Simulation summary

Q: What does HSE06 on r²SCAN geometries give for an O atom (bonded to 1 In, 1 Ga and 1 Zn; 3.48 Å from the defect) at interstitial H (charge -1; as a hydroxyl; nearest metals Ga at 2.5 Å, Ga at 2.7 Å, In at 2.7 Å, Ga at 3.3 Å and Zn at 3.3 Å) in a-InGaZnO4 at a low density of 5.24 g/cm³ (remark: such values missed their lab check; a learned potential made the glass; metals trap two of the electrons, and in HSE06 such forms are almost never as stable as charge +1; includes a lasting rearrangement of the glass)?
A: The ¹⁷O C_Q is 5.56 MHz.